r²SCAN gives Mg substituting for Al at the Σ5 (310)[001] symmetric tilt grain boundary in L1_2-Al$_{3}$Sc (most stable site, solute coverage of 1 atom per 1.06 nm²) a nearest Al neighbor distance of the Mg solute of 2.77 Å, a nearest Sc neighbor distance of the Mg solute of 3.00 Å, a Bader charge on the Mg solute atom of 1.45 e and a Voronoi atomic volume of segregated Mg of 18.9 Å³.